Calculated properties

## bare (110) face of tungsten, bis(ethylcyclopentadienyl)ruthenium adsorbed on a full inhibitor layer of ethanol (bound by EtOH → C2H5O* + ½ H2; 6.7 per nm²), less one molecule per cell,, lateral cell area: 1.48 nm²
transition-state theory on optB88-vdW//r²SCAN+rVV10 results
remark: not checked against measurements; the reference layer relaxed to a lower form; with estimated vibrations
decadic logarithm of the molecular desorption rate constant in s⁻¹ at 150 °C: 10.6
decadic logarithm of the molecular desorption rate constant in s⁻¹ at 250 °C: 12.1
decadic logarithm of the molecular desorption rate constant in s⁻¹ at 350 °C: 13.1

## clean Si(001)-2×1 with +3.0% in-plane biaxial strain, reaction Al (second layer) + Si (top layer) → Al (top layer) + Si (second layer) (direct exchange between the top two layers; the two bonded atoms swap places directly, with no adatom or vacancy to help), 2.51 nm² slab cell
HSE06-D3(BJ)//r²SCAN+rVV10 results
remark: not checked against measurements; a bare dimer is flat rather than buckled in some state; its electronic state is in doubt; on this stretched face a flat dimer may be lower
activation energy referenced to an intermediate: 1.89 eV
reverse reaction barrier: 2.34 eV

## the gas-phase dissociation Pt(OAc)2 → Pt(OAc) + OAc
PBE0-D3(BJ)//ωB97X-D3(BJ) results
remark: not checked against measurements
bond cleavage energy at 0 K: 4.66 eV

## dissociation of adsorbed SiHCl into SiH* and Cl* on Si-terminated CoSi₂(111)
optB88-vdW//rev-vdW-DF2 results
remark: the same calculation in rev-vdW-DF2 missed its lab check; the barrier may be too low, as DFT didn't follow the whole path
reaction barrier measured from the adsorbed reactant: 0.79 eV

## bare (111) face of copper, HfCl4 adsorbed on a full inhibitor layer of methanethiol (bound by MeSH → CH3S* + ½ H2; 6.1 per nm²), lateral cell area: 1.48 nm²
r²SCAN+rVV10 results
remark: not checked against measurements; the inhibitors move aside, over an unknown barrier
E_ads of the molecule (negative = bound): -1.03 eV

## InGaZnO₄ quenched into the amorphous state at 3 K ps⁻¹, O atom (neighbours Ga at 1.94 Å (which has 5 O), Zn at 2.06 Å (4 O), In at 2.25 Å (5 O), In at 2.31 Å (5 O); 2.73 Å from the defect) at an O vacancy holding one H (charge +1; as H on metal; the missing O was bonded to 3 In and 1 Zn; nearest metals Zn at 2.0 Å, In at 2.0 Å, In at 2.7 Å, In at 3.1 Å and Ga at 3.3 Å)
r2SCAN meta-GGA results
remark: not checked against measurements; a learned potential made the glass; without the cell's charged background, about 0.2 eV higher per unit of positive charge; with the core hole its sign may differ
initial-state O 1s core-level shift (CLS) from the mean O binding energy in the defect-free film: 0.36 eV
initial-state ΔBE(O 1s) vs. the same atom without the defect: 0.27 eV

## amorphous In-Zn mixed oxide with a molar In-to-Zn ratio of 2:1, H atom (of a hydroxyl; nearest O at 0.967 and 2.45 Å; its O has In at 2.21 Å (which has 6 O), In at 2.28 Å (6 O)) at an O vacancy holding two H (charge +2; as one H on metal and a hydroxyl; the missing O was bonded to 2 In and 2 Zn; nearest metals In at 2.0 Å, Zn at 2.1 Å, In at 2.7 Å, Zn at 3.3 Å and Zn at 3.4 Å)
LAK on r²SCAN geometries results
remark: such values missed their lab check, which had only other elements; a learned potential made the glass
C_Q (e²qQ/h) of ²H: 0.305 MHz
electric field gradient asymmetry parameter: 0.01

## Ru/o-Hf₀.₅Zr₀.₅O₂/Ru stack in short circuit ((111)-oriented Pca2_1 film, (0001)-oriented metal), 6 cation planes thick, ordered alloy, hcp Ru strained to fit the film, abrupt single-domain model, polarization counted from cubic fluorite, polarized from bottom to top, with one O vacancy in the outermost layer at the top interface, one per 45 Å², neutral cell
RPBE on r²SCAN+rVV10 geometries results
remark: not checked against measurements
uncorrected vacancy formation energy referenced to O₂ at 0 K: 3.32 eV

## CH4 adsorbed on Si-terminated ZrSi2(021) (axes c < a < b)
rev-vdW-DF2 results
remark: this method missed its lab check
adsorption energy ΔE_ads (exothermic negative): -0.12 eV

## Si dangling bond with two N and one O back bonds near the Si(001)/Si₂N₂O interface, 3.4 Å into the amorphous Si2N2O from interface 2, total charge 0, reaction: Si-H + H2O → Si-OH + H2
r²SCAN+rVV10 results
remark: one path at one site in one model; not checked against measurements
E_a (forward): 1.75 eV
activation energy of the reverse reaction: 2.29 eV
ΔE_rxn: -0.54 eV

## α-cristobalite SiO₂ cut along the (101) plane and hydroxylated to 4.9 Q³ Si–OH groups per nm², etch step (*O)3Si(CF3) + HF(g) → (*O)3SiF + CHF3(g) (HF replacing CF3), periodic slab with a lateral area of 1.63 nm²
r²SCAN+rVV10 results
vacuum-referenced energy of the slab's highest occupied state after reaction and desorption of any volatile product: -8.22 eV
slab LUMO energy vs. vacuum after reaction, with any gas-phase product removed: -1.53 eV
outward surface dipole change per cell from before to after the step, with any gas-phase product removed: 0.17 e Å

## amorphous WO₃ with 4.1 × 10¹⁴ OH/cm² (model of W native oxide), reaction MoCl5 → MoCl4* + Cl*, lateral cell area: 1.46 nm²
HSE06-D3(BJ)//r²SCAN+rVV10 results
remark: r2SCAN+rVV10 missed its lab check on barriers; one patch of a glass that a learned potential made; the saddle may be that of another motion
barrier height measured from the adsorbed state: 0.52 eV
E_TS relative to the separated reactants: -0.95 eV

## surface reaction SiI₃OC(CH₃)(CHC(CH₃)(O))(ads) → SiI₂OC(CH₃)(CHC(CH₃)(O))(ads) + I(ads) on IrSi(011) with Si termination (b < a < c setting)
r²SCAN+rVV10//rev-vdW-DF2 results
remark: not checked against measurements; a lower, chelated state may have been missed
surface reaction energy ΔE, each adsorbate in its own cell: -1.98 eV

## the gas-phase dissociative electron attachment e⁻ + HfMe(NMe2) → HfMe⁻ + NMe2
PBE0-D3(BJ)//ωB97X-D3(BJ) results
remark: not checked against measurements; the spin-orbit correction may lower a closed shell slightly too much
thermochemical onset at 0 K: 3.68 eV

## reaction of aqueous HF with SiH(SiH₃)₂-H (a cluster model of silicon) that breaks the Si-H bond, associative attack at 1 molar etchant, with 3 more water molecules included explicitly
ωB97M-V/C-PCM//B3LYP-D4 results
remark: this method missed its lab check
Gibbs free energy of the reactant complex relative to the separated reactants at 25 °C: 36.0 kJ/mol
ΔG‡(TS1) relative to separated reactants (Si–F formation + 2 H transfers, 25 °C): 98.0 kJ/mol
G_rel of the intermediate (adduct, 25 °C, separated reactants as reference): 99.0 kJ/mol
Gibbs free energy of the product complex relative to the separated reactants at 25 °C: -32.4 kJ/mol

## the gas-phase dissociation SrMe2 → SrMe + CH3
ωB97M-V//ωB97X-D3(BJ) results
remark: not checked against measurements
bond cleavage energy at 0 K: 2.10 eV

## H_i defect in amorphous In-Ga oxide, cation ratio In:Ga = 1:5, site mean
HSE06 hybrid DFT results
remark: a learned potential made the glass; not checked against measurements; some of its traps are shallow in r2SCAN, and may ionise in a larger cell
hydride-to-hydroxyl conversion energy at charge -1 with two electrons trapped beside the OH: -0.30 eV

## beta-gallium oxide in C2/m, monoclinic, interstitial H atom adjacent to a vacant Ga site (Hᵢ–Va_Ga), charge -1, at a 4-fold site of Ga, Cs symmetry, local vibrational mode: the 2nd highest of 2, a bend or wag of H across its bond to O
RPBE at r²SCAN's lattice results
harmonic wavenumber ν̃: 885 1/cm

## interstitial Ag near the interface of amorphous HfO2 on amorphous In3GaZn2O8, 0.5 Å into the amorphous In3GaZn2O8 from interface 2, bonded to 4 O at charge +3, bonded to 3 O + 1 Zn at charge +1
HISS results
remark: one site in one model; includes a wider rearrangement of the stack; the same calculation in HSE06 missed its lab check
disproportionation energy U_eff for 2 D^q → D^(q+1) + D^(q−1), q = +2: 0.25 eV

## bare (0001) face of ruthenium, tricarbonyl(trimethylenemethane)ruthenium adsorbed on a full inhibitor layer of hexanethiol (bound by HexSH → C6H13S* + ½ H2; 5.7 per nm²), less one molecule per cell,, lateral cell area: 1.57 nm²
optB88-vdW//r²SCAN+rVV10 results
remark: not checked against measurements
E_ads of the molecule (negative = bound): -0.79 eV

## the product complex of the gas-phase reaction CH3C(O)OH + Si(O)(OSiH3)3 → CH2C(O)OH + Si(OH)(OSiH3)3, doublet; second reactant: a molecular model of a non-bridging oxygen, which is an Si-O radical; surface modeled: silica
ωB97X-D3(BJ) results
r_C–H (bond cleaved in the reaction): 4.36 Å
MBO of the C–H bond that breaks in the reaction: 0.00
O-H bond distance (bond that forms during the reaction): 0.97 Å
bond order (Mayer) of the O–H bond formed on going from reactants to products: 0.91

## zb-Ga₀.₇₅Sc₀.₂₅N:Lu with Lu on 12.5% of cation sites, unstressed, disorder represented by a single Ga₃₀Sc₁₂Lu₆N₄₈ quasirandom cell
r²SCAN+rVV10 results
average AIM (Bader) charge of Ga: 1.61 e
average AIM (Bader) charge of Sc: 1.87 e
average AIM (Bader) charge of Lu: 1.92 e
average AIM (Bader) charge of N: -1.72 e

## the Hf adatom on Si-terminated C49 HfSi2(021), ideal cut
r2SCAN meta-GGA results
remark: this method missed its lab check on pure metals' adatoms; a lower path may exist; uses lower magnetic states in which it wasn't relaxed; another, rearranged cut of this plane is lower; this ideal face wouldn't be stable in equilibrium
migration energy barrier in the [100] direction: 1.46 eV
diffusion activation energy parallel to [100], including the defect formation energy, for the stoichiometric crystal at 300 °C: 3.52 eV
migration energy barrier transverse to [100]: 2.04 eV
sum of formation and migration energies for diffusion across [100], stoichiometric composition at 300 °C: 4.10 eV

## dissociative attachment process e + MoCl₃ → Cl + MoCl₂⁻ in the gas phase
PBE0-D3(BJ)//ωB97X-D3(BJ) results
remark: not checked against measurements
thermochemical onset at 0 K: 1.57 eV